DFT results

r²SCAN+SOC run on Ta4Ru5Zn (space group P4/mmm, tetragonal), neutral missing tantalum atom (8-fold site), 40 atoms per supercell finished: DOS within ~0.4 eV of EF = 0.544 states/eV per atom
rev-vdW-DF2 run on Ti6PtNiSi8 (space group Pm, monoclinic), neutral missing titanium atom (site 3 of 6), 32-atom supercell, elemental reference states (remark: doubtful: it includes the strain energy of another functional's geometry) finished: ΔEf = 2.04 eV
r²SCAN run on CaY2Zn2(1 0 1) surface (space group P4/mbm, tetragonal), film thickness 11.8 Å finished: DOS within ~0.2 eV of EF = 1.083 states/eV per atom
rVV10 run on ordered MoS0.5Te1.5 (space group P3m1, trigonal), neutral oxygen at an interstitial site, 36 atoms per supercell (remark: doubtful) finished: cell spin magnetic moment = 0.249 μB, highest spin moment of any atom = 0.038 μB
r²SCAN run on Hf2MnRh (space group P4/mmm, tetragonal), iron substitutional on manganese, 1/8 substitution finished: DOS within ~0.4 eV of EF = 0.344 states/eV per atom
PBEsol run on Hf3TaMn4(1 1 0) surface (space group P4/mmm, tetragonal), film thickness 10.9 Å finished: DOS within ~0.2 eV of EF = 1.112 states/eV per atom, spin polarization P close to the Fermi level = -43.63 %, highest spin moment of any atom = 2.362 μB
SevenNet-0 (machine-learned potential) run on Au4In5Sn3 (space group R3m, rhombohedral) finished: formation energy per atom = -0.23 eV/atom
r²SCAN run on MgRu2Ge2(1 0 0) surface (space group I4/mmm, tetragonal), film thickness 6.3 Å finished: calculated energy gap = 0.00 eV